Pd5Ni (P-62m, #189) by PBEsol => density of states within about 0.2 eV of the Fermi level 1.835 states/eV per atom, spin polarisation near the Fermi level -61.02 %, shear modulus (Hill average) 54.60 GPa, Young's modulus (Hill average) 150.3 GPa, elastic constant C11 296.8 GPa, elastic constant C12 164.5 GPa
hexagonal ε-niobium(III) nitride by PBEsol+DMFT => largest lasting moment of a d shell in the paramagnet 0.145 μB, largest instantaneous moment of a d shell 1.594 μB, mass enhancement of the quasiparticles 1.130